Mo3Ta2 in P4/mmm by EAM (force field) -> lowest ω_opt(Γ) (< 0 if imaginary) 54.31 1/cm
Fe2PtTa in I-4m2 by PBEsol -> lowest ω_opt(Γ) (< 0 if imaginary) 142.4 1/cm
Ba5GaZn4 in P4/mmm by MACE-MPA-0 (machine-learned potential) -> lowest ω_opt(Γ) (< 0 if imaginary) 29.19 1/cm
BiNbO4 in Cmc2_1 by PBEsol -> lowest ω_opt(Γ) (< 0 if imaginary) -87.08 1/cm
AgAu2CuSn2 in Immm by PET-OMat-S (machine-learned potential) -> lowest ω_opt(Γ) (< 0 if imaginary) 42.78 1/cm
Ir2InO6 in P-31m by SevenNet-l3i5 (machine-learned potential) -> lowest ω_opt(Γ) (< 0 if imaginary) 115.2 1/cm
ZrAuGa in P63mc by PET-OMat-S (machine-learned potential) -> lowest ω_opt(Γ) (< 0 if imaginary) 76.78 1/cm
CoNiCu2 in P3m1 by r2SCAN -> lowest ω_opt(Γ) (< 0 if imaginary) 83.48 1/cm